Task: estimate the r2SCAN meta-GGA result for the Ag4In(0001) surface (No. 166) (t_film = 11.7 Å).
Answer: mean distance to the nearest neighbour 2.894 Å, distance between the film's outermost nuclei 9.498 Å and shortest distance between two atoms 2.864 Å

Q: What does HSE06 hybrid DFT give for NiCu5 (P-3m1)?
A: The density of states within about 0.2 eV of the Fermi level is 0.217 states/eV per atom, the spin polarisation near the Fermi level is -1.60 % and the largest spin moment on one atom is 1.063 μB.

Task: estimate the r2SCAN meta-GGA result for a neutral silicon vacancy (VSi) (next to 1 Ge, 3 Hf, 4 Si and 2 Ti) in ordered Hf0.5Ti0.5Ge0.25Si1.75 (No. 5) (supercell size: 24 atoms).
Answer: density of states within about 0.4 eV of the Fermi level 0.431 states/eV per atom

Task: estimate the TASK result for the Al5Ni2(001) surface (No. 15) (t_film = 16.5 Å).
Answer: work function 4.26 eV

Q: What does DFT (PBEsol) give for the CuS3SrY(010) surface (No. 11) (t_film = 7.7 Å)?
A: The surface energy is 0.87 J/m².

Q: What does HISS give for a slab model of the (11-20) surface of B4CaNb (approximately 8 Å thick, with Sr on the outermost Ca sites)?
A: The calculated band gap is 0.00 eV.

Q: What does LDA (VWN) give for a magnesium substitutional on zirconium (MgZr) in 1T-zirconium(IV) telluride (No. 164) (substitution level 1/9) (remark: doubtful)?
A: The density of states within about 0.4 eV of the Fermi level is 0.334 states/eV per atom.

Task: estimate the r²SCAN-L result for ordered Si1.5Ge0.5C (No. 31).
Answer: density of states within about 0.4 eV of the Fermi level 0.119 states/eV per atom

Q: What does DFT (PBEsol) give for the Co3Fe4Pd(110) surface (No. 141) (t_film = 8.1 Å)?
A: The work function is 4.90 eV.

Q: What does MACE-MPA-0 (machine-learned potential) give for Cu6O8Zn (No. 225)?
A: The volume is 12.8 Å³ per atom.

Q: What does DFT (PBEsol) give for InPt2SrZn (No. 119)?
A: The density of states within about 0.4 eV of the Fermi level is 0.428 states/eV per atom.

Task: estimate the DFT (PBEsol) result for the CuRu4Zr5(110) surface (No. 123) (t_film = 4.6 Å).
Answer: surface energy 1.96 J/m²